DFT results

DFT (PBEsol) run on PuRh3 (space group Pm-3m), (111) surface, 4.5 Å film finished: surface energy per unit area = 2.07 J/m2